Computed values

Within r²SCAN, orthorhombic ZnPd₂ [Pnma] is found to have a calculated band gap of 0.00 eV.
Within G0W0 with spin-orbit coupling, ZnBeTe2 [P-4m2] is found to have a calculated band gap of 2.65 eV.